Computed values

Within DFT (PBEsol), Fe3S4 (Fd-3m, #227) (at 5 GPa) (remark: doubtful) is found to have a DOS near E_F (about ±0.4 eV) of 0.930 states/eV per atom, a spin polarization P close to the Fermi level of -34.61 % and a max. atomic spin moment m_s of 1.248 μ_B. Sr2P (R-3m, #166) was studied in r2SCAN+D3(BJ), where its DOS near E_F (about ±0.4 eV) equals 0.465 states/eV per atom. Within HSE06 hybrid DFT, Y6Ge3Se2S (C2/m, #12) ((001) in-plane biaxial strain of +1.5%, no out-of-plane cell relaxation) is found to have a DOS near E_F (about ±0.4 eV) of 0.143 states/eV per atom, an elastic strain energy of 5.573 meV/atom and an avg. in-plane stress (+ = tension) of 2.392 GPa. Ta2Pt3 (Fmmm, #69) was studied in DFT-LDA, where its DOS near E_F (about ±0.4 eV) equals 0.598 states/eV per atom. Pd2InGa (Cmmm, #65) was studied in r2SCAN+SOC, where its DOS near E_F (about ±0.4 eV) equals 0.336 states/eV per atom. TaSn3S5Se3 (Pm) was studied in r2SCAN meta-GGA, where its DOS near E_F (about ±0.4 eV) equals 0.159 states/eV per atom. Within r2SCAN meta-GGA, spinel MgTi2O4 is found to have a DOS near E_F (about ±0.4 eV) of 0.591 states/eV per atom. Mn8C3N (C2/m, #12) was studied in r2SCAN meta-GGA, where its DOS near E_F (about ±0.4 eV) equals 0.420 states/eV per atom, its spin polarization P close to the Fermi level equals -16.56 %, its frequency of the highest optical mode at Γ in the computed cell equals 658.0 1/cm, its max. atomic spin moment m_s equals 2.704 μ_B and its mixing energy relative to Mn2N and Mn2C in the Pnnm structure equals -8.675 meV/atom. Within r2SCAN+D3(BJ)-ATM, Sc3Ti3Ru2Al4 (I4/mmm, #139) (shear strain of +6.75% between the [100] and [001] directions) is found to have a DOS near E_F (about ±0.4 eV) of 0.694 states/eV per atom, an elastic strain energy of 20.68 meV/atom and a shear stress τ of 6.023 GPa. Sc2ZrCo3 (P4/mmm) was studied in DFT (PBEsol), where its DOS near E_F (about ±0.4 eV) equals 0.638 states/eV per atom, its spin polarization P close to the Fermi level equals 13.66 % and its max. atomic spin moment m_s equals 0.596 μ_B. Within DFT (PBEsol), ScTaGa (P4/nmm) is found to have a DOS near E_F (about ±0.4 eV) of 0.729 states/eV per atom. Nb3SeTe8 (C2/m) was studied in HSE06+D3(BJ), where its DOS near E_F (about ±0.4 eV) equals 0.442 states/eV per atom. Within MGGAC, Ba3FeBi2O9 (P-3m1, #164) is found to have a DOS near E_F (about ±0.4 eV) of 0.071 states/eV per atom, a spin polarization P close to the Fermi level of -40.32 % and a max. atomic spin moment m_s of 4.054 μ_B. Nb2MoRu9 (P-3m1, #164) was studied in WC, where its DOS near E_F (about ±0.4 eV) equals 1.065 states/eV per atom. SnSi4Ge2C (Pm, #6) was studied in DFT (PBEsol), where its DOS near E_F (about ±0.4 eV) equals 0.158 states/eV per atom, its frequency of the highest optical mode at Γ in the computed cell equals 749.1 1/cm and its mixing energy relative to SnSi6C and SnGe6C in the Pm structure equals 0.749 meV/atom. Bi2Rh (C2/m) was studied in DFT (PBEsol) (remark: doubtful), where its DOS near E_F (about ±0.4 eV) equals 0.733 states/eV per atom. Within r2SCAN meta-GGA, Nb2PtNi (Cmmm, #65) is found to have a DOS near E_F (about ±0.4 eV) of 0.683 states/eV per atom. Within DFT (PBEsol), Sr2ZnNi3Si4N2 (C222, #21) is found to have a DOS near E_F (about ±0.4 eV) of 0.347 states/eV per atom, a G_H of 55.05 GPa, an isotropic Young's modulus in the Voigt–Reuss–Hill (VRH) scheme of 143.8 GPa, a frequency of the highest optical mode at Γ in the computed cell of 958.8 1/cm, a mixing energy relative to SrNi2Si2N and SrZn2Si2N in the I4/mmm structure of -3.920 meV/atom and a Poisson's ratio (Voigt–Reuss–Hill average) of 0.306. Cu3AsSeS3 (R3m, #160) was studied in r2SCAN meta-GGA, where its DOS near E_F (about ±0.4 eV) equals 0.379 states/eV per atom, its frequency of the highest optical mode at Γ in the computed cell equals 316.5 1/cm and its mixing energy relative to Cu3AsS4 and Cu3AsSe4 in the P-43m structure equals 5.544 meV/atom. Within HSEsol, VAu5 (P2/m, #10) is found to have a DOS near E_F (about ±0.4 eV) of 0.280 states/eV per atom and a max. atomic spin moment m_s of 2.634 μ_B. Within DFT (PBEsol), Sn2Cd4SeTe5 (P3m1, #156) (remark: doubtful) is found to have a DOS near E_F (about ±0.4 eV) of 0.282 states/eV per atom. TaAl2F8 (C2/m, #12) was studied in r2SCAN meta-GGA (remark: doubtful: a missing or small moment may come from starting with too little spin, or none), where its DOS near E_F (about ±0.4 eV) equals 0.439 states/eV per atom. Within r2SCAN+rVV10, B2 YIr (Pm-3m) is found to have a DOS near E_F (about ±0.4 eV) of 0.400 states/eV per atom. Within HSE06 hybrid DFT, VW (Fd-3m, #227) (m/n superlattice, m = 2, n = 2) is found to have a DOS near E_F (about ±0.4 eV) of 0.796 states/eV per atom.